First-principles data

gas-phase reaction Pb(OEt)2 → Pb(OEt) + OEt by a collision-limit estimate on r2SCAN-D4//PBE0-D3(BJ) (remark: not checked against measurements) => upper limit of log10 k∞ (k∞ in s⁻¹) at 200 °C -8.8, upper limit of log10 k∞ (k∞ in s⁻¹) at 300 °C -3.7, upper limit of log10 k∞ (k∞ in s⁻¹) at 400 °C -0.2
gaseous Si(nPr)(OMe)3, name: trimethoxy(propyl)silane by ωB97X-D3(BJ) => widest O–Si–O angle 111 deg
a-Ta2O5 (4.7 OH/nm²), full inhibitor layer of 3-hexyne (bound by hexyne + H* → C6H11*), 1.27 nm² surface unit cell, packing density 3.1 molecules/nm² by ωB97M-V//r2SCAN+rVV10 (remark: r2SCAN+rVV10 missed its lab check on layers' densities and losses; one patch of a glass that a learned potential made; the slab has a lower form; this layer may not form) => mean ΔEr per molecule -1.80 eV, ΔE_rxn for re-adsorbing the most weakly bound molecule -1.84 eV
silicon carbide [#186], substitutional V on the Si site at the (6,2) double Shockley stacking fault on the (0001) plane, 4H stacking, Zhdanov indices ordered towards the Si face, total charge +1 e by r2SCAN (VASP) => net atomic charge of V from Bader analysis, site nearest the fault plane 1.7 e, minimum V–C separation for the site nearest the fault plane 1.920 Å, distance of the V atom from its nominal position when occupying the site nearest the fault plane 0.00 Å, Bader charge on V in the bulk-like region far from the fault 1.7 e, minimum V–C distance far from the fault plane 1.922 Å, off-site shift Δr(V) at a site remote from the fault 0.04 Å
alpha-quartz SiO2 [P3221], As on Si's site next to a vacancy of O, charge -1, atom: O with 1 Si at 1.61 Å and 1 As at 1.83 Å, 1.8 Å from the defect by PBEsol ΔSCF on r2SCAN geometries (remark: such values missed their lab check) => EB(O 1s) − EB(O 1s, perfect crystal) -1.92 eV
gas-phase dissociative electron attachment e⁻ + MoO(Me-amd)2 → Mo(Me-amd)2⁻ (rearranged) + O, Me-amd: N,N'-dimethylacetamidinato by ωB97M-V//ωB97X-D3(BJ) (remark: not checked against measurements) => thermochemical threshold at 0 K 7.76 eV
intermetallic LaAuSn [#186], r2SCAN-optimized geometry by LAK (remark: its Fermi surface is small, so slight doping could change this greatly) => ballistic conductance per unit area across the (0001) plane 0.0258 ×10¹⁵ S/m², ballistic conductance per unit area across the (10-10) plane 0.0347 ×10¹⁵ S/m², ballistic conductance per unit area across the (11-20) plane 0.0343 ×10¹⁵ S/m², ballistic conductance per unit area across the (10-11) plane 0.0333 ×10¹⁵ S/m²
organosilicate glass (SiCOH) with CH2 as a quarter of its bridges (modelled as Si32C16O48H32), reaction Si-O + HCl → Si-Cl + H-O of one molecule with one Si-O bond, at one 1.63 Å bond picked as typical, with the attacked Si bonded to 3 O and 1 C, and the leaving O to 2 Si at an angle of 140° to the bond by r2SCAN+rVV10 (remark: not checked against measurements; the glass is a bond-switching model) => pre-reactive complex energy relative to the separated reactants (free molecule and empty glass) -0.35 eV